Compound, System, Functional, Remark, Result
MoOCl4_ads + SiH3_ads → MoOCl3_ads + SiH3Cl_ads over Mo(110), -, RPBE//rev-vdW-DF2, this method puts whole depositions too far uphill, reaction energy (each species adsorbed separately) -0.15 eV
reaction Al(N(CH3)2)2(Cp)* → Al(N(CH3)2)(Cp)* + N(CH3)2* on Al-terminated γ-TiAl(110), -, r²SCAN+rVV10//rev-vdW-DF2, this method puts whole depositions too far uphill; the slab's lower magnetic state isn't used, reaction energy (each species adsorbed separately) -0.32 eV
bare ruthenium(0001), "reaction Zr(NMe2)4 → C8H23N4Zr* + H* (by C-H scission; Zr(NMe2)4 = tetrakis(dimethylamido)zirconium), 1.01 nm² cell", rev-vdW-DF2//r²SCAN+rVV10, not checked against measurements, reaction energy (from the separated reactants to the adsorbed products) -3.81 eV
elementary step Mo(OH)Cl2* → MoCl2* + OH* on the Mo/N termination of β-Mo2N(001), -, RPBE//rev-vdW-DF2, this method puts whole depositions too far uphill, reaction energy (each species adsorbed separately) 0.22 eV
"clean Si(001)-2×1, strained by −3.0% in its plane, with its top layer of P", "reaction 2 P (top layer) → P2(g) + a dimer vacancy (desorption of a group V dimer) at the two atoms of one dimer (bare P and bare P), 2.22 nm² cell", r²SCAN+rVV10, not checked against measurements; for the first to leave a perfect terrace, reaction energy (to the separated products) 6.30 eV
the reaction NbCp(CO)2* → NbCp(CO)* + CO* on Si-terminated NbSi2(10-12), -, RPBE//rev-vdW-DF2, this method puts whole depositions too far uphill; the surface itself rearranges, reaction energy (each species adsorbed separately) -0.46 eV
amorphous Al2O3 with 7.2 OH/nm², "reaction SiMe3(NMe2) → SiMe3* + NMe2* (SiMe3(NMe2) = (dimethylamino)trimethylsilane), 1.11 nm² cell", optB88-vdW//r²SCAN+rVV10, not checked against measurements; one patch of a glass that a learned potential made; the slab has a lower form, reaction energy (from the separated reactants to the adsorbed products) -0.19 eV
BH2Cl(ads) → BH2(ads) + Cl(ads) on the Rh(211) surface, -, optB88-vdW//rev-vdW-DF2, not checked against measurements, reaction energy (each species adsorbed separately) -0.69 eV
Al–Cl scission in adsorbed Al(CH3CH(CH2)CH3)3Cl yielding surface-bound Al(CH3CH(CH2)CH3)3 and Cl fragments on Al/Sc-terminated Al3Sc(111), -, optB88-vdW//rev-vdW-DF2, this method puts whole depositions too far uphill, reaction energy (each species adsorbed separately) -0.30 eV
clean Si(001)-(2×1) with rebonded SB steps, "reaction GeH4(g) → GeH3* + H* (dissociative adsorption) at two neighbouring rebonded atoms at a step's foot (bare Si and bare Si), 4.73 nm² cell", RPBE//r²SCAN+rVV10, "not checked against measurements; a structure isn't fully relaxed; its electronic state is in doubt; the steps were kept buckled, though a level form with spins is lower in some methods", reaction energy (from the separated reactants to the product) -1.91 eV
the reaction NH2* → NH* + H* on W(110), -, r²SCAN+rVV10//rev-vdW-DF2, not checked against measurements, reaction energy (each species adsorbed separately) -1.17 eV
"loss of the cyclo-CCHCHCHCH ligand from Ir(cyclo-CCHCHCHCH)(CO)2* to the Ir(111) surface, leaving Ir(CO)2*", -, optB88-vdW//rev-vdW-DF2, this method puts whole depositions too far uphill, reaction energy (each species adsorbed separately) 0.72 eV
OH* dissociation to H* and O* on the N/Ti-terminated TiN(100) surface, -, RPBE//rev-vdW-DF2, not checked against measurements, reaction energy (each species adsorbed separately) 0.41 eV
"clean NiSi(010) (Pnma setting, b the shortest axis)", "reaction SiMe3(NMe2) → SiMe3* + NMe2* (SiMe3(NMe2) = (dimethylamino)trimethylsilane), 1.13 nm² cell", RPBE//r²SCAN+rVV10, not checked against measurements; the slab has a lower form, reaction energy (from the separated reactants to the adsorbed products) 0.53 eV
dissociation of adsorbed HCO into adsorbed CO and an adsorbed H atom on Si-terminated MnP-type RhSi(011) (axes b < a < c), -, RPBE//rev-vdW-DF2, not checked against measurements, reaction energy (each species adsorbed separately) -0.33 eV
amorphous SiO2 with 4.1 OH/nm², "reaction [CH3O3S]* + Ru(EtCp)2 → EtCp* + [CH3O3S]Ru(EtCp) (Ru(EtCp)2 = bis(ethylcyclopentadienyl)ruthenium) at a full inhibitor layer of methanesulfonic acid (bound by MeSO3H + OH* → CH3SO3* + H2O; 3.4 per nm²), 1.45 nm² cell", rev-vdW-DF2//r²SCAN+rVV10, not checked against measurements; one patch of a glass that a learned potential made; the slab has a lower form, reaction energy (from the separated reactants to the adsorbed products) 2.04 eV; reaction energy (from the separated reactants to the separated products) 2.68 eV
bare copper(111), "reaction Hf(MeCp)2Me(OMe) → Hf(MeCp)2(OMe)* + Me* (Hf(MeCp)2Me(OMe) = methoxo(methyl)bis(methylcyclopentadienyl)hafnium) at a full inhibitor layer of pyridine (bound by pyridine → C5H4N* + ½ H2; 4.7 per nm²), less one molecule per cell,, 1.48 nm² cell", rev-vdW-DF2//r²SCAN+rVV10, "not checked against measurements; a product has no bond to the surface, and might desorb", reaction energy (from the separated reactants to the adsorbed products) 0.57 eV
amorphous HfO2 with an OH coverage of 6.7 nm⁻², "etch step *Hf + *OH + HF(g) → *Hf-F + H2O(g) (HF turning OH into H2O), 1.19 nm² cell", HSE06-D3(BJ)//r²SCAN+rVV10, not checked against measurements; one patch of a glass that a learned potential made; other bonds change too, "reaction energy (from the separated reactants to the separated products) -0.55 eV; reaction energy (from the separated reactants to the adsorbed products, before desorption) -1.40 eV"
conversion of Ta(NH)F2* to Ta(HF)NF* on N-terminated ε-TaN(10-11), -, optB88-vdW//rev-vdW-DF2, this method puts whole depositions too far uphill, reaction energy (each species adsorbed separately) 1.88 eV
fluorosilicate glass (SiOF) with 7% F (modelled as Si36F8O68), "reaction Si-F + H2 → Si-H + HF of one molecule with one Si-F bond, at one 1.59 Å bond picked for a low transition state, with the attacked Si bonded to F at 1.59, O at 1.60, O at 1.60 and O at 1.62 Å, and the leaving F to 1 Si", r²SCAN on r²SCAN+rVV10 geometries, the same calculation in r2SCAN+rVV10 missed its lab check on reaction energies; the glass is a bond-switching model, "reaction energy (from the free gas and the empty glass, with the by-product removed to the gas, negative if favourable) 1.45 eV"
the reaction COOH* → CO* + OH* on Si-terminated hexagonal MoSi2(10-11), -, optB88-vdW//rev-vdW-DF2, not checked against measurements; the surface itself rearranges, reaction energy (each species adsorbed separately) -1.03 eV